Relaxed structures from a DFT study of Sn on In's site next to interstitial H in InP (F-43m)

They can include metastable forms and reference structures, such as a clean host or a free molecule. Learned potentials proposed many of the starting structures, and made any amorphous part.

A periodic cell (HIn127P128Sn, charge +2), relaxed in HSE06:
257
Lattice="-11.8042 11.8042 11.8042 11.8042 -11.8042 11.8042 11.8042 11.8042 -11.8042" pbc="T T T"
In 8.859 11.802 -8.852
In 11.808 8.856 -8.847
P 13.282 7.379 -7.377
P 10.33 10.33 -7.376
P 7.381 13.277 -7.375
In 8.851 8.86 -5.905
In 5.904 11.812 -5.9
P 4.429 7.373 -4.424
P 10.329 7.383 -4.433
P 7.374 10.334 -4.426
In 5.902 2.954 -2.955
In 8.844 5.913 -2.972
In 14.754 5.906 -2.968
In 5.898 8.857 -2.955
In 11.802 8.857 -2.96
In 8.852 11.81 -2.956
In 5.903 14.758 -2.955
In 2.952 5.9 -2.949
In 2.974 17.743 -2.925
P 1.477 1.48 -1.471
P 19.185 1.478 -1.476
P 4.43 4.424 -1.473
P 10.329 4.425 -1.506
P 16.257 4.442 -1.505
P 1.477 7.375 -1.475
P 7.377 7.378 -1.48
P 13.282 7.379 -1.483
P 4.424 10.332 -1.479
P 10.332 10.335 -1.483
P 7.373 13.282 -1.481
P 4.419 16.227 -1.48
P 1.478 19.187 -1.457
In 14.819 2.935 -0.069
In 0.006 0.012 0.012
In 5.903 0.004 0.004
In 2.952 2.955 0.004
In 8.848 2.975 -0.04
In 0.001 5.902 0.001
In 5.897 5.908 -0.007
In 11.784 5.905 -0.048
In 2.947 8.855 -0.005
In 8.842 8.874 -0.024
In 14.75 8.854 -0.003
In -0.003 11.805 0.001
In 5.897 11.81 -0.006
In 2.948 14.758 0.008
In 0.003 17.71 0.022
In 5.9 17.706 0
P 10.288 1.407 1.407
P 13.324 4.443 1.413
P 1.477 -1.471 1.48
P 19.185 -1.476 1.478
P -1.477 1.479 1.479
P 4.43 1.478 1.478
P 16.238 1.469 1.468
P 1.476 4.427 1.476
P 7.385 4.421 1.478
P -1.474 7.376 1.476
P 4.425 7.379 1.473
P 10.34 7.391 1.452
P 16.212 7.375 1.487
P 1.476 10.332 1.471
P 7.375 10.333 1.471
P 13.281 10.324 1.483
P -1.476 13.276 1.479
P 4.425 13.281 1.473
P 1.476 16.229 1.482
P 7.374 16.229 1.471
P -1.475 19.184 1.483
In 12.165 2.554 2.554
In 14.818 -0.069 2.934
In 17.729 2.937 2.937
In 2.945 5.906 2.947
In 8.768 6.02 2.882
In 0.001 8.854 2.947
In 5.871 8.884 2.939
In 11.774 8.882 2.942
In 2.942 11.813 2.947
In 8.843 11.821 2.939
In 5.9 14.757 2.948
In 5.902 -2.956 2.954
In 2.952 0.004 2.955
In 8.847 -0.04 2.975
In 0.002 2.951 2.951
In 5.891 2.956 2.956
In -2.944 5.901 2.951
In 14.782 5.872 2.965
In -2.954 11.799 2.953
In -0.003 14.754 2.955
In -2.948 17.701 2.955
In 2.952 17.707 2.956
H 11.101 3.938 3.938
P 4.43 -1.473 4.424
P 10.329 -1.507 4.424
P 16.257 -1.505 4.442
P 13.323 1.413 4.443
P 1.476 1.476 4.427
P 7.385 1.478 4.421
P -1.474 4.424 4.424
P 4.42 4.426 4.426
P 16.261 4.426 4.425
P -4.422 7.379 4.423
P 1.474 7.378 4.423
P 7.339 7.41 4.44
P 13.267 7.377 4.444
P -1.475 10.327 4.423
P 4.414 10.342 4.429
P 10.327 10.349 4.428
P 1.473 13.281 4.427
P 7.377 13.283 4.426
P -1.475 16.228 4.428
P 4.427 16.23 4.425
P -4.419 19.175 4.431
P 10.135 4.673 4.672
In 8.844 -2.972 5.913
In 14.754 -2.968 5.905
In 2.952 -2.949 5.901
In 0.001 0.001 5.902
In 5.898 -0.007 5.908
In 11.784 -0.048 5.904
In 2.945 2.947 5.906
In -2.944 2.951 5.901
In 14.782 2.966 5.871
In -5.875 5.911 5.91
In 0.003 5.896 5.896
In 5.871 5.905 5.905
In -2.946 8.854 5.9
In 2.945 8.854 5.897
In 8.834 8.893 5.878
In -5.904 11.804 5.902
In 0 11.801 5.896
In 5.903 11.808 5.897
In -2.954 14.753 5.897
In 2.954 14.753 5.896
In -0.001 17.708 5.897
In 5.9 17.703 5.9
In 8.768 2.882 6.02
Sn 11.832 6.016 6.015
P 13.282 -7.377 7.379
P 4.429 -4.424 7.372
P 10.329 -4.433 7.382
P 1.477 -1.475 7.375
P 7.377 -1.48 7.378
P 13.282 -1.483 7.379
P -1.474 1.476 7.376
P 4.426 1.473 7.378
P 10.34 1.452 7.39
P 16.212 1.487 7.375
P -4.422 4.423 7.379
P 1.474 4.423 7.377
P 7.339 4.44 7.41
P 13.267 4.444 7.377
P -7.366 7.38 7.379
P -1.478 7.367 7.367
P 4.417 7.382 7.382
P 10.319 7.429 7.429
P -4.428 10.327 7.372
P 1.473 10.326 7.373
P 7.379 10.333 7.386
P -7.376 13.282 7.375
P -1.477 13.276 7.37
P 4.43 13.279 7.375
P -4.428 16.228 7.373
P 1.478 16.231 7.37
In 0.005 8.832 8.832
In -2.955 11.807 8.841
In 2.959 11.794 8.838
In 0.008 14.746 8.83
In 5.92 14.751 8.834
In 11.808 -8.847 8.856
In 8.851 -5.905 8.859
In 5.898 -2.955 8.856
In 11.802 -2.96 8.857
In 2.948 -0.004 8.855
In 8.843 -0.024 8.873
In 14.749 -0.002 8.853
In 0.001 2.947 8.854
In 5.872 2.94 8.883
In 11.774 2.943 8.882
In -2.946 5.9 8.854
In 2.945 5.896 8.854
In 8.834 5.878 8.892
In -5.89 8.863 8.863
In 5.898 8.851 8.851
In 11.843 8.907 8.907
In -8.841 11.821 8.864
In 8.858 11.815 8.854
P 10.33 -7.376 10.33
P 7.374 -4.425 10.333
P 4.424 -1.479 10.332
P 10.332 -1.483 10.335
P 1.476 1.471 10.331
P 7.375 1.471 10.333
P 13.28 1.484 10.324
P -1.475 4.423 10.326
P 4.414 4.429 10.342
P 10.327 4.428 10.349
P -4.428 7.371 10.327
P 1.473 7.373 10.326
P 7.379 7.386 10.333
P -7.375 10.332 10.332
P -1.494 10.295 10.295
P 4.428 10.326 10.326
P 10.323 10.344 10.344
P -4.428 13.278 10.326
P 1.479 13.272 10.317
In 0.01 11.733 11.734
In 8.859 -8.852 11.802
In 5.904 -5.899 11.812
In 8.852 -2.956 11.81
In -0.003 0.002 11.805
In 5.897 -0.006 11.81
In 2.943 2.947 11.813
In 8.843 2.939 11.82
In -2.954 2.953 11.799
In 0 5.895 11.8
In 5.903 5.897 11.808
In -2.955 8.84 11.807
In 2.959 8.838 11.794
In -8.841 8.864 11.821
In 8.858 8.854 11.815
In 5.915 11.794 11.794
P 7.381 -7.375 13.277
P 7.374 -1.481 13.282
P -1.476 1.479 13.276
P 4.425 1.473 13.281
P 1.473 4.427 13.281
P 7.377 4.426 13.283
P -7.376 7.375 13.282
P -1.477 7.369 13.276
P 4.43 7.374 13.279
P -4.428 10.325 13.278
P 1.479 10.317 13.271
In 0.008 8.829 14.746
In 5.903 -2.954 14.758
In 2.949 0.008 14.758
In 5.9 2.948 14.757
In -0.003 2.955 14.753
In -2.954 5.897 14.753
In 2.954 5.896 14.753
In 5.92 8.834 14.751
P 4.419 -1.48 16.227
P 1.476 1.482 16.229
P 7.375 1.471 16.229
P -1.475 4.428 16.228
P 4.427 4.425 16.23
P -4.428 7.372 16.228
P 1.478 7.369 16.231
In 2.974 -2.924 17.743
In 0.003 0.022 17.71
In -2.948 2.955 17.701
In 2.952 2.956 17.707
In -0.001 5.897 17.708
In 5.901 5.9 17.703
P 1.478 -1.457 19.187
P -1.475 1.483 19.184
P -4.419 4.431 19.175

A periodic cell (HIn127P128Sn), relaxed in HSE06:
257
Lattice="-11.8042 11.8042 11.8042 11.8042 -11.8042 11.8042 11.8042 11.8042 -11.8042" pbc="T T T"
In 8.754 11.739 -8.754
P 7.377 7.376 -7.378
P 13.278 7.386 -7.388
P 10.341 10.312 -7.38
P 7.305 13.274 -7.305
In 5.9 5.901 -5.901
In 11.802 5.909 -5.91
In 8.852 8.847 -5.898
In 5.849 11.798 -5.849
P 7.377 4.427 -4.427
P 4.423 7.374 -4.423
P 10.328 7.376 -4.424
P 7.372 10.322 -4.422
P 4.391 13.286 -4.392
In 11.805 2.953 -2.953
In 14.749 5.904 -2.958
In 11.802 8.856 -2.953
In 8.849 11.802 -2.952
In 2.956 17.695 -2.957
In 2.948 5.897 -2.948
In 8.852 5.9 -2.949
In 5.9 8.846 -2.945
In 2.929 11.799 -2.929
In 5.899 14.755 -2.944
P 7.378 1.478 -1.476
P 13.28 1.478 -1.475
P 4.418 4.416 -1.474
P 10.329 4.426 -1.475
P 16.226 4.432 -1.482
P 1.471 7.372 -1.471
P 7.373 7.37 -1.471
P 13.276 7.381 -1.479
P 4.423 10.325 -1.472
P 10.325 10.329 -1.476
P 1.462 13.281 -1.462
P 7.377 13.278 -1.475
P 4.427 16.229 -1.469
P 1.484 19.165 -1.484
In 11.806 0.008 0.008
In 17.707 0.007 0.007
In 2.942 2.916 -0.021
In 8.853 2.952 0
In 14.756 2.955 -0.002
In -0.007 5.9 0.007
In 5.895 5.894 0.002
In 11.804 5.903 -0.001
In 2.947 8.85 0.002
In 8.85 8.851 -0.001
In -0.008 11.802 0.008
In 5.9 11.803 0
In 2.95 14.754 0.004
In 0.003 17.701 -0.003
Sn -0.152 0.152 0.152
P 7.378 -1.476 1.478
P 13.28 -1.475 1.478
P 4.428 1.47 1.47
P 10.327 1.479 1.479
P 16.229 1.478 1.478
P 1.492 4.424 1.462
P 7.375 4.425 1.476
P 13.279 4.427 1.474
P -1.479 7.379 1.478
P 4.428 7.38 1.476
P 10.327 7.377 1.475
P 1.475 10.328 1.478
P 7.378 10.329 1.475
P -1.479 13.281 1.479
P 4.427 13.279 1.477
P 1.476 16.23 1.478
P -1.471 19.18 1.47
P -1.966 1.966 1.966
H -2.794 2.793 2.795
In 2.942 -0.021 2.916
In 5.899 2.948 2.949
In 11.8 8.854 2.95
In -2.949 17.709 2.948
In 0.021 20.666 2.916
In 11.805 -2.953 2.954
In 8.853 0 2.952
In 14.756 -0.003 2.955
In 11.805 2.951 2.951
In 17.697 2.958 2.959
In -2.959 5.911 2.959
In 2.957 5.905 2.952
In 8.851 5.901 2.95
In 14.748 5.905 2.951
In 0.002 8.852 2.955
In 5.904 8.855 2.952
In -2.951 11.803 2.951
In 2.953 11.803 2.953
In 8.852 11.804 2.951
In -0.001 14.755 2.952
In 5.903 14.754 2.953
In 2.953 17.707 2.95
In 0.065 3.05 3.05
P 7.377 -4.427 4.427
P 4.418 -1.475 4.416
P 10.329 -1.476 4.426
P 16.226 -1.482 4.432
P 1.492 1.462 4.425
P 7.375 1.476 4.425
P 13.279 1.473 4.427
P 4.428 4.426 4.427
P 10.326 4.423 4.423
P 16.22 4.432 4.433
P -4.433 7.388 4.433
P 1.482 7.382 4.432
P 7.377 7.377 4.427
P 13.273 7.377 4.425
P -1.474 10.329 4.427
P 4.434 10.333 4.431
P 10.326 10.328 4.426
P -4.423 13.282 4.423
P 1.475 13.279 4.426
P 7.379 13.28 4.429
P -1.476 16.233 4.425
P 4.426 16.231 4.427
P -1.47 4.499 4.499
In 5.9 -5.901 5.902
In 11.802 -5.911 5.909
In 14.749 -2.958 5.904
In 2.948 -2.948 5.897
In 8.852 -2.949 5.9
In -0.007 0.007 5.901
In 5.895 0.002 5.894
In 11.804 -0.001 5.904
In -2.959 2.958 5.911
In 2.957 2.952 5.906
In 8.851 2.95 5.901
In 14.748 2.951 5.905
In -5.904 5.904 5.904
In 5.902 5.903 5.904
In 11.8 5.897 5.897
In -2.951 8.86 5.905
In 2.958 8.859 5.904
In 8.854 8.851 5.903
In -5.897 11.808 5.897
In 0.001 11.804 5.904
In 5.91 11.806 5.909
In -2.95 14.757 5.901
In 2.949 14.756 5.9
In 0.005 5.955 5.955
P 7.377 -7.378 7.376
P 13.278 -7.388 7.386
P 4.423 -4.423 7.374
P 10.328 -4.425 7.376
P 1.471 -1.472 7.373
P 7.373 -1.471 7.37
P 13.276 -1.479 7.381
P -1.479 1.478 7.379
P 4.428 1.476 7.38
P 10.327 1.474 7.377
P -4.433 4.432 7.388
P 1.482 4.432 7.382
P 7.377 4.426 7.378
P 13.273 4.424 7.377
P -7.377 7.377 7.377
P -1.482 7.412 7.412
P 4.43 7.381 7.381
P 10.328 7.37 7.37
P -4.425 10.335 7.377
P 1.479 10.332 7.381
P 7.388 10.33 7.386
P -7.37 13.28 7.37
P -1.475 13.281 7.377
P 4.424 13.28 7.376
P 1.471 16.235 7.37
In 8.852 -5.899 8.847
In 5.9 -2.946 8.846
In -5.891 8.847 8.848
In 11.826 8.834 8.835
In -8.835 11.782 8.834
In 5.898 14.756 8.847
In 11.802 -2.954 8.857
In 2.947 0.002 8.851
In 8.851 -0.001 8.851
In 11.8 2.95 8.854
In 0.002 2.955 8.852
In 5.904 2.952 8.855
In -2.951 5.905 8.86
In 2.958 5.904 8.859
In 8.854 5.903 8.851
In 0.005 8.875 8.875
In 5.907 8.856 8.856
In -2.95 11.808 8.854
In 2.953 11.806 8.857
In 8.888 11.783 8.862
In -5.903 14.754 8.851
P 10.342 -7.38 10.312
P 7.372 -4.422 10.322
P 4.423 -1.472 10.325
P 10.326 -1.476 10.329
P 1.475 1.478 10.328
P 7.378 1.475 10.329
P -1.474 4.427 10.329
P 4.434 4.43 10.333
P 10.326 4.426 10.328
P -4.425 7.377 10.335
P 1.479 7.381 10.332
P 7.388 7.386 10.33
P -7.361 10.32 10.32
P -1.478 10.342 10.342
P 4.431 10.332 10.333
P 10.402 10.326 10.326
P -10.326 13.206 10.326
P 7.379 13.266 10.312
In 8.754 -8.754 11.739
In 5.849 -5.85 11.799
In 8.849 -2.953 11.802
In 2.929 -2.93 11.799
In -0.008 0.008 11.802
In 5.9 0 11.803
In -2.951 2.951 11.803
In 2.953 2.953 11.804
In 8.852 2.951 11.805
In -5.898 5.897 11.808
In 0.001 5.904 11.804
In 5.91 5.909 11.806
In -8.834 8.834 11.782
In -2.95 8.854 11.808
In 2.953 8.856 11.806
In 8.888 8.862 11.783
In -5.898 11.801 11.801
P -10.326 10.325 13.206
P 7.305 -7.305 13.274
P 4.392 -4.392 13.286
P 1.462 -1.462 13.282
P 7.377 -1.475 13.278
P -1.479 1.479 13.281
P 4.427 1.477 13.279
P -4.423 4.423 13.282
P 1.475 4.426 13.279
P 7.379 4.429 13.28
P -7.37 7.37 13.28
P -1.475 7.377 13.281
P 4.424 7.376 13.281
P 7.379 10.312 13.267
In 5.899 -2.944 14.755
In 2.95 0.004 14.754
In -0.001 2.952 14.755
In 5.903 2.953 14.754
In -2.95 5.901 14.757
In 2.949 5.9 14.756
In 5.898 8.847 14.756
In -5.903 8.851 14.755
P 4.427 -1.469 16.229
P 1.476 1.478 16.23
P -1.476 4.425 16.233
P 4.426 4.427 16.231
P 1.471 7.37 16.235
In 2.956 -2.957 17.695
In 0.003 -0.004 17.702
In -2.949 2.948 17.709
In 2.953 2.95 17.707
P 1.484 -1.484 19.165
P -1.471 1.47 19.18
In 0.021 2.916 20.666

A periodic cell (HIn127P128Sn, charge +2), relaxed in DD-r2SCAN (10.3% exact exchange):
257
Lattice="-11.784 11.784 11.784 11.784 -11.784 11.784 11.784 11.784 -11.784" pbc="T T T"
In 11.786 8.842 -8.831
In 8.842 11.783 -8.835
P 7.371 7.359 -7.36
P 13.258 7.368 -7.363
P 10.312 10.314 -7.362
P 7.368 13.256 -7.361
In 11.782 5.895 -5.895
In 8.835 8.846 -5.893
In 5.893 11.793 -5.888
P 4.42 7.361 -4.415
P 10.31 7.371 -4.424
P 7.361 10.317 -4.416
In 8.828 5.904 -2.966
In 14.728 5.897 -2.961
In 11.781 8.844 -2.954
In 5.89 2.95 -2.949
In 2.946 5.891 -2.942
In 5.887 8.842 -2.948
In 8.836 11.791 -2.95
In 5.893 14.734 -2.948
In 2.968 17.713 -2.918
P 1.473 1.479 -1.468
P 19.15 1.477 -1.472
P 4.421 4.418 -1.47
P 10.31 4.418 -1.502
P 16.227 4.436 -1.5
P 1.474 7.363 -1.471
P 7.364 7.366 -1.476
P 13.258 7.368 -1.479
P 4.416 10.315 -1.475
P 10.314 10.319 -1.479
P 7.36 13.26 -1.476
P 4.411 16.2 -1.476
P 1.475 19.155 -1.454
In 14.791 2.932 -0.066
In 0.005 0.013 0.014
In 5.891 0.005 0.005
In 2.946 2.951 0.005
In 8.83 2.971 -0.039
In 0 5.893 0.002
In 5.886 5.899 -0.006
In 11.763 5.896 -0.047
In 2.942 8.841 -0.003
In 14.724 8.84 -0.002
In 8.827 8.86 -0.022
In -0.004 11.786 0.003
In 5.887 11.791 -0.004
In 2.943 14.734 0.01
In 0.002 17.681 0.023
P 10.268 1.409 1.409
P 13.298 4.438 1.414
P 1.473 -1.468 1.479
P 19.15 -1.472 1.477
P -1.476 1.478 1.478
P 4.421 1.477 1.477
P 16.208 1.468 1.468
P 1.472 4.42 1.475
P 7.37 4.414 1.477
P -1.472 7.365 1.475
P 4.417 7.367 1.472
P 10.323 7.38 1.45
P 16.184 7.364 1.486
P 1.473 10.315 1.47
P 7.362 10.316 1.47
P 13.257 10.308 1.482
P -1.474 13.254 1.478
P 4.417 13.259 1.472
P 1.472 16.203 1.481
P 7.361 16.202 1.47
P -1.473 19.152 1.482
In 12.137 2.557 2.557
In 14.791 -0.066 2.932
In 0.001 2.948 2.948
In 17.698 2.933 2.934
In -2.939 5.892 2.947
In 2.939 5.897 2.943
In 8.754 6.009 2.876
In 0 8.84 2.943
In 5.861 8.868 2.937
In 11.754 8.869 2.939
In -2.949 11.78 2.949
In 2.937 11.793 2.944
In 8.827 11.801 2.936
In 5.889 14.733 2.945
In 5.89 -2.95 2.95
In 2.946 0.005 2.952
In 8.83 -0.039 2.971
In 5.879 2.952 2.952
In 14.756 5.864 2.962
In -0.004 14.729 2.952
In -2.944 17.672 2.952
In 2.946 17.678 2.953
H 11.091 3.929 3.929
P 4.421 -1.47 4.418
P 10.31 -1.502 4.418
P 16.227 -1.5 4.436
P 13.298 1.414 4.439
P 1.472 1.474 4.421
P 7.37 1.476 4.414
P -1.473 4.418 4.418
P 4.411 4.42 4.42
P 16.232 4.42 4.42
P -4.415 7.368 4.416
P 1.471 7.366 4.418
P 7.327 7.396 4.433
P 13.244 7.366 4.437
P -1.473 10.31 4.417
P 4.406 10.325 4.424
P 10.308 10.332 4.422
P 1.47 13.26 4.421
P 7.363 13.262 4.42
P -1.474 16.201 4.422
P 4.419 16.203 4.419
P 10.121 4.659 4.659
In 11.782 -5.895 5.895
In 8.828 -2.966 5.904
In 14.728 -2.961 5.897
In 2.946 -2.942 5.892
In 0 0.002 5.893
In 5.886 -0.006 5.899
In 11.763 -0.047 5.896
In -2.939 2.947 5.892
In 2.939 2.943 5.897
In 14.756 2.962 5.864
In -5.866 5.902 5.902
In 0.001 5.887 5.888
In 5.861 5.896 5.896
In -2.941 8.84 5.891
In 2.939 8.84 5.888
In 8.818 8.878 5.869
In -5.895 11.785 5.893
In -0.001 11.782 5.887
In 5.892 11.789 5.889
In -2.95 14.729 5.888
In 2.948 14.729 5.888
In 5.89 17.674 5.891
In 8.754 2.875 6.009
Sn 11.812 6.006 6.006
P 7.371 -7.36 7.359
P 13.258 -7.363 7.368
P 4.42 -4.415 7.361
P 10.31 -4.424 7.371
P 1.474 -1.471 7.364
P 7.364 -1.476 7.367
P 13.258 -1.479 7.368
P -1.472 1.474 7.365
P 4.417 1.472 7.367
P 10.323 1.45 7.38
P 16.184 1.486 7.365
P -4.415 4.416 7.368
P 1.471 4.417 7.366
P 7.327 4.433 7.397
P 13.244 4.437 7.366
P -7.354 7.368 7.368
P -1.477 7.356 7.356
P 4.409 7.37 7.371
P 10.3 7.417 7.417
P -4.422 10.311 7.36
P 1.469 10.31 7.362
P 7.365 10.316 7.375
P -7.364 13.261 7.363
P -1.475 13.254 7.359
P 4.421 13.258 7.364
P -4.422 16.201 7.361
P 1.475 16.204 7.359
In 11.786 -8.831 8.842
In 8.835 -5.893 8.846
In 11.781 -2.954 8.844
In 5.887 -2.949 8.842
In 2.942 -0.003 8.841
In 14.724 -0.002 8.84
In 0 2.943 8.84
In -2.941 5.891 8.841
In 2.939 5.888 8.84
In -5.881 8.849 8.849
In 0.004 8.819 8.819
In 5.886 8.838 8.838
In -8.828 11.802 8.85
In -2.951 11.788 8.827
In 2.952 11.776 8.826
In 8.842 11.797 8.84
In 0.007 14.722 8.816
In 5.909 14.727 8.821
In 8.827 -0.023 8.86
In 5.861 2.936 8.869
In 11.754 2.938 8.869
In 8.818 5.869 8.878
In 11.821 8.893 8.893
P 10.312 -7.363 10.314
P 7.36 -4.416 10.317
P 4.416 -1.475 10.315
P 10.314 -1.479 10.319
P 1.473 1.47 10.315
P 7.362 1.47 10.316
P 13.257 1.482 10.308
P -1.473 4.417 10.31
P 4.406 4.423 10.325
P 10.309 4.421 10.333
P -4.422 7.36 10.311
P 1.469 7.362 10.31
P 7.365 7.375 10.316
P -7.363 10.315 10.315
P -1.492 10.28 10.28
P 4.419 10.311 10.311
P 10.304 10.327 10.327
P -4.422 13.256 10.309
P 1.474 13.251 10.302
In 0.007 11.717 11.717
In 8.842 -8.835 11.783
In 5.893 -5.888 11.793
In 8.836 -2.95 11.792
In -0.004 0.003 11.786
In 5.887 -0.005 11.791
In -2.949 2.949 11.78
In 2.937 2.944 11.793
In 8.827 2.936 11.802
In -5.895 5.893 11.786
In -0.001 5.887 11.782
In 5.892 5.889 11.789
In -8.828 8.85 11.802
In -2.951 8.827 11.788
In 2.952 8.825 11.776
In 8.842 8.84 11.797
In 5.903 11.776 11.776
P 7.368 -7.361 13.256
P 7.36 -1.476 13.26
P -1.474 1.478 13.255
P 4.417 1.472 13.259
P 1.47 4.421 13.26
P 7.363 4.42 13.262
P -7.364 7.363 13.261
P -1.475 7.358 13.254
P 4.421 7.364 13.258
P -4.422 10.309 13.256
P 1.474 10.302 13.251
In 5.893 -2.948 14.734
In 2.943 0.01 14.734
In 5.889 2.945 14.733
In -0.004 2.951 14.73
In -2.95 5.888 14.729
In 2.948 5.887 14.729
In 0.007 8.816 14.722
In 5.909 8.821 14.727
P 4.411 -1.476 16.2
P 1.472 1.481 16.203
P 7.361 1.47 16.202
P -1.474 4.421 16.202
P 4.419 4.419 16.203
P -4.422 7.361 16.202
P 1.475 7.358 16.204
In 2.968 -2.918 17.714
In 0.002 0.023 17.681
In -2.944 2.951 17.672
In 2.946 2.953 17.678
In 5.89 5.891 17.674
P 1.475 -1.454 19.155
P -1.473 1.482 19.152
